At the N12 level, a substitutional S impurity at the Br site (SBr) in ThPo2Br2 (space group C2/m) (1 of 12 replaced) (remark: doubtful: it includes the strain energy of another functional's geometry) shows a substitution energy of 0.58 eV.
According to DFT (LDA), a substitutional vanadium impurity at the Mo site in GaFeMo (space group P-62m) (1 of 9 replaced) (remark: doubtful: the average over energy may be far from the value at the Fermi level itself, and can even change the other way) has a DOS near E_F (about ±0.4 eV) of 0.568 states/eV per atom.
According to DFT-PBEsol, a substitutional Au impurity at the Pd site (AuPd) (site 1 of 4) in Pd9CoFe2 (space group P4/mmm) (1 of 36 replaced) has a DOS near E_F (about ±0.4 eV) of 1.133 states/eV per atom, a spin polarization near E_F of -54.35 %, a net magnetic moment of the simulation cell (spin only) of 45.25 μ_B and a maximum site-projected spin moment of 3.291 μ_B.
At the r2SCAN-L level, Ag2ScSb (space group P4/mmm) shows a DOS near E_F (about ±0.4 eV) of 0.301 states/eV per atom.
At the mBEEF level, a substitutional Hg impurity at the Cd site (HgCd) (next to 4 S) in Zn2CdS2Se (space group Cm) (1 of 6 replaced) shows a calculated largest E_g near the Fermi energy of 1.915 eV and a calculated energy of the lowest unoccupied state relative to the highest occupied state of 1.915 eV.
At the SG4 level, a substitutional Ta impurity at the Zr site (TaZr) (next to 4 S and 2 Te) in ordered Hf0.5Zr0.5S1.75Te0.25 (space group Pm) (1 of 4 replaced) shows a DOS near E_F (about ±0.4 eV) of 0.264 states/eV per atom.
At the hybrid DFT (HSE06) level, the (100) face of SnSeTe (space group C2/m) (thickness t = 5.8 Å) (remark: doubtful) shows an electron affinity of 5.23 eV.
According to hybrid DFT (HSE06), the neutral C vacancy (VC) in Sc6C2PSe3 (space group P-1) (36-atom cell, μ_i = μ_i(pure element)) (remark: doubtful: it includes the strain energy of another functional's geometry) has a formation energy of 2.01 eV.
According to DFT-PBEsol, SrSnS2 (space group P21/m) has a unit-cell parameter a of 4.202 angstrom, a cell parameter along the b axis of 4.143 angstrom, a c lattice constant of 11.77 angstrom, a mass per unit volume of 4.384 g/cc, an average nearest-neighbour interatomic distance of 2.830 angstrom and a lattice parameter β (conventional cell) of 90.61 deg.
According to DFT-PBEsol, a substitutional N impurity at the S site (NS) (site 2 of 3) in a sheet of ordered SnS1.5Te0.5 (1 of 18 replaced) has a substitution energy of 1.99 eV.
At the mTASK level, the (010) surface of MgSiPAs (space group Cc) (8.3 Å film) shows a calculated minimum direct energy gap of 1.655 eV.
According to r2SCAN+D3(BJ), a sheet of Ga4SeS3 (space group C2/m) (1 layer) (remark: doubtful) has a hole effective mass (harmonic mean over directions) of 3.338 m_0.
At the HSE03 level, Mg2Ba3 (space group P4/mmm) shows a calculated band gap E_g of 0.00 eV.
According to DFT (r2SCAN), a substitutional Ge impurity at the Ga site (GeGa) (next to 1 As and 3 Sb) in Ga2In5AsSb6 (space group Cm) (1 of 6 replaced) has a calculated energy of the lowest unoccupied state relative to the highest occupied state of 0.000 eV.
According to DFT (r2SCAN), the neutral Al vacancy (VAl) in AlPd4Ti3 (space group Pmma) (32-atom supercell) has an average outward displacement of the defect's nearest neighbors of -0.008 angstrom and a maximum host-atom displacement Δr_max of 0.252 angstrom.
At the MACE-MPA-0 (machine-learned potential) level, the (11-20) face of Ru2PbO6 (space group P-31m) (thickness t = 10.5 Å) shows a γ_surf of 0.52 J m-2.
According to HSE06+D3(BJ), a neutral Se-on-Sn antisite in HfSn2Se6 (space group P-3m1) (36-atom cell, from the pure elements) (remark: doubtful: it includes the strain energy of another functional's geometry) has a formation energy of 2.25 eV.
At the PET-MAD-S 1.6+D3(BJ) (machine-learned potential) level, Al2GaBN4 (space group I-4) shows a bulk elastic modulus of 229 GPa.
At the MS0 level, the neutral Nb vacancy (VNb) in a sheet of Nb2MnS6 (27-atom supercell) (remark: not the ground state) shows a work function φ of 5.69 eV.
At the PET-OMat-S+D3(BJ) (machine-learned potential) level, a substitutional Sb impurity at the Cd site (SbCd) (site 2 of 2) in ordered Cd0.75Hg0.25Te (space group I-42m) (1 of 15 replaced) shows a substitution energy of 1.68 eV.
According to DFT (r2SCAN), the neutral Ni vacancy (VNi) (next to 12 Ni) in NiAl (nickel monoaluminide) (space group P-3m1) (54-atom simulation cell, Al-rich chemical potentials) (remark: doubtful: the cells may be in different spin or electronic states, so their differences needn't come from the stated change) has a formation energy of 0.71 eV.
At the hybrid DFT (HSE06) level, Cd2MgSeTe2 (space group Cm) shows a calculated largest E_g near the Fermi energy of 1.849 eV and a calculated energy of the lowest unoccupied state relative to the highest occupied state of 1.849 eV.
At the SOGGA level, Rh7Y (space group Fm-3m) shows a DOS near E_F (about ±0.4 eV) of 0.989 states/eV per atom.
According to DFT-PBEsol, neutral Li in an interstitial position (Li_i) in MnMgRb2F6 (space group Fm-3m) (40-atom supercell) has a net magnetic moment of the simulation cell (spin only) of 19.07 μ_B and a maximum site-projected spin moment of 4.153 μ_B.